Computed values

1. a free-standing (001) film of 8 cation layers cut from polar orthorhombic (Pca21) HfO2, polar axis c, with 2 H2O taken up on each face and 1 × (H⁺ taken off on the positive face and H⁺ added on the negative face) per 26 Å² cell: r2SCAN+rVV10 (remark: not checked against measurements) average M–O_2c bond length on the positive polar face 2.01 Å, mean Bader partial charge on oxygen atoms bridging 2 cations at the face toward which the polarization points -1.30 e, average M–(μ_2-OH) bond length at the P+ surface 2.16 Å, mean atoms-in-molecules (AIM) charge of OH shared by 2 cations on the positively poled face -0.68 e